Calculated properties

At the vdW-DF-C09 level, AuO2F6 (space group P-1) (3 GPa) (remark: doubtful: the average over energy may be far from the value at the Fermi level itself, and can even change the other way) shows a density of states within about 0.2 eV of the Fermi level of 0.826 states/eV per atom.
At the DFT-LDA level, CoSe (space group P63/mmc) (+0.5% axial strain in the [0001] direction) shows a density of states within about 0.2 eV of the Fermi level of 0.939 states/eV per atom.
According to DFT-LDA, Co4AlGe (space group P-6m2) has a density of states within about 0.2 eV of the Fermi level of 1.534 states/eV per atom and a largest spin moment on one atom of 0.000 μB.
According to GGA-PBEsol, W2Ta3 (space group Fmmm) (-3% uniaxial deformation along [100], cell otherwise fixed) has a density of states within about 0.2 eV of the Fermi level of 0.780 states/eV per atom, an energy relative to the unstrained cell of 19.69 meV/atom and a uniaxial stress, positive in tension of -12.70 GPa.
At the GGA-PBEsol level, MnCoPtCu (space group Pmmm) (remark: doubtful) shows a density of states within about 0.2 eV of the Fermi level of 1.147 states/eV per atom, a mean Fermi velocity of 2.548 10⁵ m/s and a spin polarisation near the Fermi level of -2.36 %.
At the vdW-DF-cx level, HfMoN2 (space group P-6m2) shows a density of states within about 0.2 eV of the Fermi level of 0.627 states/eV per atom, a mean Fermi velocity of 2.711 10⁵ m/s, a shear modulus (Hill average) of 132.9 GPa, a Young's modulus (Hill average) of 348.5 GPa, an elastic constant C11 of 498.5 GPa and an elastic constant C12 of 201.3 GPa.
At the GGA-PBEsol level, PtNi3GeSi3 (space group Pm) (4 GPa) shows a density of states within about 0.2 eV of the Fermi level of 0.289 states/eV per atom.
According to WC, AuCu3-type YIn3 (space group Pm-3m) has a density of states within about 0.2 eV of the Fermi level of 0.441 states/eV per atom and a mean Fermi velocity of 7.316 10⁵ m/s.
According to r²SCAN, ZrTiWC (space group P-6m2) has a density of states within about 0.2 eV of the Fermi level of 0.798 states/eV per atom.
At the AM05 level, ordered IrNiSi0.5Ge1.5 (space group Pm) (remark: doubtful: the k-mesh, or the interpolation on it, may be too coarse) shows a density of states within about 0.2 eV of the Fermi level of 0.320 states/eV per atom.
According to DFT-LDA, AlBCS (space group P3m1) has a density of states within about 0.2 eV of the Fermi level of 0.254 states/eV per atom and a mean Fermi velocity of 7.714 10⁵ m/s.
According to revTPSS, BiFeO3 (space group R3c) (remark: not the ground state) has a density of states within about 0.2 eV of the Fermi level of 0.550 states/eV per atom, a spin polarisation near the Fermi level of -55.93 % and a largest spin moment on one atom of 2.934 μB. Measurements on BiFeO3 (R3c) find an ordered moment of 3.75 μB (R3c, for Fe).
According to rev-vdW-DF2, Ti3VO6 (space group R3) (remark: doubtful) has a density of states within about 0.2 eV of the Fermi level of 0.281 states/eV per atom and a spin polarisation near the Fermi level of -52.11 %.
According to rVV10, CdSiSeTe2 (space group R3m) (-2.4% (0001) biaxial strain) (remark: doubtful: the k-mesh, or the interpolation on it, may be too coarse) has a density of states within about 0.2 eV of the Fermi level of 0.447 states/eV per atom.
At the vdW-DF-cx level, HfSiN (space group Cmmm) shows a density of states within about 0.2 eV of the Fermi level of 0.514 states/eV per atom.
According to r2SCAN+rVV10, Ba2PbSnO6 (space group P4/mmm) (remark: doubtful) has a density of states within about 0.2 eV of the Fermi level of 0.054 states/eV per atom.
At the r²SCAN level, ordered Si1.5Ge0.5Ta (space group F222) shows a density of states within about 0.2 eV of the Fermi level of 0.537 states/eV per atom.
According to optB88-vdW, ZrV2N3 (space group P-3m1) has a density of states within about 0.2 eV of the Fermi level of 0.753 states/eV per atom.
At the GGA-PBEsol level, K4PtNi (space group R-3m) (+1% uniaxial strain along [1-100]) (remark: doubtful) shows a density of states within about 0.2 eV of the Fermi level of 0.741 states/eV per atom and a largest spin moment on one atom of 0.000 μB.
At the GGA-PBEsol level, TiNiGeSi (space group Pm) (+3% uniaxial strain along [100]) shows a density of states within about 0.2 eV of the Fermi level of 0.573 states/eV per atom, an energy relative to the unstrained cell of 6.041 meV/atom and a uniaxial stress, positive in tension of 4.895 GPa.
According to GGA-PBE, BiTe (space group Fm-3m) (+1.5% biaxial strain in the (110) plane) has a density of states within about 0.2 eV of the Fermi level of 0.842 states/eV per atom, an energy relative to the unstrained cell of 1.538 meV/atom and a mean in-plane stress, positive in tension of 0.604 GPa.
At the GGA-PBEsol level, ordered Sn0.4Ge0.3Si0.3 (space group Imm2) (+1.5% uniaxial deformation along [001], cell otherwise fixed) shows a density of states within about 0.2 eV of the Fermi level of 0.090 states/eV per atom.
According to r2SCAN+D4, Au2ClI (space group R-3m) has a density of states within about 0.2 eV of the Fermi level of 0.307 states/eV per atom and a mean Fermi velocity of 4.555 10⁵ m/s.
At the r²SCAN level, ordered BaSi1.5Ge0.5 (space group Imm2) (+3% axial strain in the [010] direction) shows a density of states within about 0.2 eV of the Fermi level of 0.307 states/eV per atom.
According to GGA-PBE, Mn2S3 (space group R-3c) (remark: not the ground state; doubtful) has a density of states within about 0.2 eV of the Fermi level of 0.383 states/eV per atom and a spin polarisation near the Fermi level of -89.20 %.
According to RPBE, Rb (space group Im-3m) (+1% uniaxial strain along [001]) has a density of states within about 0.2 eV of the Fermi level of 0.928 states/eV per atom, a mean Fermi velocity of 7.402 10⁵ m/s, an energy relative to the unstrained cell of -0.060 meV/atom and a uniaxial stress, positive in tension of -0.009 GPa.
According to r²SCAN, NbWS3Te (space group P3m1) has a density of states within about 0.2 eV of the Fermi level of 0.458 states/eV per atom.
According to LDA (VWN), Ti3Cu (space group Pm-3n) (at the lattice parameters of Ti3Au) (remark: doubtful: the average over energy may be far from the value at the Fermi level itself, and can even change the other way) has a density of states within about 0.2 eV of the Fermi level of 1.406 states/eV per atom.
According to RPBE, Pt2GaSb (space group Pmn21) (+2.4% biaxial strain in the (001) plane) has a density of states within about 0.2 eV of the Fermi level of 0.267 states/eV per atom.
At the rSCAN level, MoNi (space group P4/mmm) (+1.6% biaxial strain in the (001) plane, other dimensions held) shows a density of states within about 0.2 eV of the Fermi level of 0.987 states/eV per atom and a mean Fermi velocity of 4.020 10⁵ m/s.
At the LAK level, BaFe2S4 (space group I4/m) (-1% axial strain in the [001] direction) (remark: doubtful: the average over energy may be far from the value at the Fermi level itself, and can even change the other way) shows a density of states within about 0.2 eV of the Fermi level of 0.693 states/eV per atom.
According to GGA-PBEsol, HfTa3Al2C2 (space group P3m1) has a density of states within about 0.2 eV of the Fermi level of 0.326 states/eV per atom.